Calculated properties

GGA-PBEsol gives LaPdNi4 (Cmmm) (remark: without LO-TO splitting) an ω_max(Γ) of 303 cm⁻¹. PET-MAD-S 1.6 (machine-learned potential) gives Cu2CaGeSe4 (I-42m) a bulk modulus K of 52 GPa.